Relaxed structures from a DFT study of these cases:
- solid Ga(iPr-guan)2H; molecular crystal, hypothetical packing copied from the Al analogue
- gaseous Ga(iPr-guan)2H; hypothetical packing copied from the Al analogue

They can include metastable forms, forms that only their symmetry keeps from distorting, and reference structures, such as a clean host or a free molecule. Many lattices were held, and may come from another functional.

The crystal (GaC18H41N6), relaxed in rev-vdW-DF2 with the lattice free:
{"group": "P2_1/c", "cell": {"a": 13.338, "b": 9.023, "c": 18.764, "beta": 99.12}, "sites": [["C", "4e", 0.0183, 0.1222, 0.9044], ["C", "4e", 0.0392, 0.6363, 0.2486], ["C", "4e", 0.0877, 0.6908, 0.6141], ["C", "4e", 0.095, 0.1754, 0.5972], ["C", "4e", 0.1428, 0.6776, 0.5486], ["C", "4e", 0.1829, 0.577, 0.8835], ["C", "4e", 0.1852, 0.6983, 0.738], ["C", "4e", 0.1973, 0.2021, 0.5725], ["C", "4e", 0.2125, 0.563, 0.3013], ["C", "4e", 0.2713, 0.0761, 0.5987], ["C", "4e", 0.2802, 0.6243, 0.8555], ["C", "4e", 0.3216, 0.1515, 0.9666], ["C", "4e", 0.3309, 0.1089, 0.0966], ["C", "4e", 0.366, 0.5153, 0.8815], ["C", "4e", 0.4124, 0.7278, 0.6293], ["C", "4e", 0.454, 0.5759, 0.6559], ["C", "4e", 0.4833, 0.0887, 0.7688], ["C", "4e", 0.4843, 0.1874, 0.0472], ["Ga", "4e", 0.2457, 0.0482, 0.202], ["H", "4e", 0.0045, 0.2321, 0.275], ["H", "4e", 0.0118, 0.0029, 0.9155], ["H", "4e", 0.017, 0.6138, 0.3018], ["H", "4e", 0.0181, 0.5383, 0.2141], ["H", "4e", 0.0425, 0.2322, 0.0807], ["H", "4e", 0.0597, 0.0721, 0.5737], ["H", "4e", 0.0609, 0.1743, 0.953], ["H", "4e", 0.0628, 0.1346, 0.8601], ["H", "4e", 0.0796, 0.6898, 0.1253], ["H", "4e", 0.0992, 0.7347, 0.5018], ["H", "4e", 0.1049, 0.1667, 0.6566], ["H", "4e", 0.1202, 0.6555, 0.8669], ["H", "4e", 0.1517, 0.5601, 0.5351], ["H", "4e", 0.1587, 0.0334, 0.362], ["H", "4e", 0.1837, 0.2002, 0.5126], ["H", "4e", 0.1934, 0.0509, 0.782], ["H", "4e", 0.1957, 0.5711, 0.943], ["H", "4e", 0.2035, 0.569, 0.3589], ["H", "4e", 0.2186, 0.7277, 0.5598], ["H", "4e", 0.2239, 0.1819, 0.2518], ["H", "4e", 0.2387, 0.532, 0.08], ["H", "4e", 0.2498, 0.0904, 0.9632], ["H", "4e", 0.287, 0.0744, 0.6582], ["H", "4e", 0.2923, 0.5846, 0.2964], ["H", "4e", 0.3033, 0.7341, 0.8794], ["H", "4e", 0.3048, 0.2313, 0.4523], ["H", "4e", 0.3443, 0.0885, 0.5788], ["H", "4e", 0.3462, 0.0956, 0.3589], ["H", "4e", 0.3577, 0.7322, 0.1632], ["H", "4e", 0.3649, 0.1055, 0.9262], ["H", "4e", 0.3739, 0.7216, 0.5729], ["H", "4e", 0.3786, 0.5075, 0.9409], ["H", "4e", 0.4171, 0.1616, 0.7696], ["H", "4e", 0.4375, 0.5492, 0.8643], ["H", "4e", 0.4566, 0.521, 0.248], ["H", "4e", 0.4657, 0.6149, 0.4792], ["H", "4e", 0.4697, 0.6371, 0.7685], ["H", "4e", 0.4744, 0.6907, 0.132], ["H", "4e", 0.4852, 0.6964, 0.395], ["H", "4e", 0.4859, 0.201, 0.523], ["H", "4e", 0.495, 0.0379, 0.8813], ["N", "4e", 0.1459, 0.6214, 0.6785], ["N", "4e", 0.1476, 0.6676, 0.2569], ["N", "4e", 0.2355, 0.1527, 0.0996], ["N", "4e", 0.2663, 0.63, 0.7763], ["N", "4e", 0.3727, 0.0338, 0.156], ["N", "4e", 0.3803, 0.1329, 0.0381]]}

A free molecule (18 C, 1 Ga, 41 H and 6 N atoms), relaxed in rev-vdW-DF2:
66
pbc="F F F"
H 3.344 2.628 0.768
H 3.66 3.114 2.456
H 2.772 4.217 1.365
H 1.792 2.704 4.168
H 0.152 2.512 3.462
H 1.029 4.059 3.29
H -3.132 -2.886 -0.734
H -3.452 -3.367 -2.422
H -4.482 -2.134 -1.64
H -3.728 -0.77 -3.723
H -2.455 -1.896 -4.274
H -2.026 -0.229 -3.763
H -1.003 2.678 -0.84
H -0.409 1.576 -2.115
H -0.195 3.349 -2.281
H 3.276 2.232 -1.39
H 2.299 3.164 -2.558
H 2.166 1.385 -2.487
H 3.307 0.494 2.88
H 2.947 -1.181 2.387
H 3.179 -0.785 4.115
H -0.545 -1.213 3.906
H 0.955 -1.837 4.638
H 0.582 -2.19 2.926
H -2.504 1.593 0.277
H -1.717 1.014 1.774
H -3.503 1.156 1.688
H -3.009 -2.557 1.432
H -3.865 -1.255 2.307
H -2.103 -1.462 2.497
H 1.788 -0.301 -3.706
H 2.183 -1.985 -4.134
H 2.382 -1.421 -2.45
H -0.782 -3.569 -2.475
H 0.854 -3.448 -1.776
H 0.643 -3.87 -3.501
H 1.297 3.327 -0.271
H 1.108 0.59 4.097
H -3.528 -0.61 -0.087
H -0.273 -1.607 -3.963
H 1.501 -1.828 0.241
N 1.685 2.516 2.043
N -2.523 -1.495 -2.177
N 1.184 1.264 0.06
N 0.678 0.323 2.027
N -1.46 -0.928 -0.105
N -0.192 -0.915 -1.949
C 2.921 3.155 1.631
C 1.142 2.961 3.308
C -3.447 -2.515 -1.716
C -2.683 -1.083 -3.556
C -0.197 2.508 -1.569
C 2.294 2.294 -1.882
C 2.762 -0.421 3.162
C 0.517 -1.424 3.716
C -2.596 0.894 1.12
C -2.934 -1.515 1.779
C 1.753 -1.341 -3.351
C 0.252 -3.251 -2.678
C 1.159 2.403 -0.861
C 1.254 -0.156 3.29
C -2.678 -0.552 0.617
C 0.317 -1.759 -3.038
C 1.191 1.391 1.402
C -1.412 -1.121 -1.437
Ga 0.512 -0.624 0.082
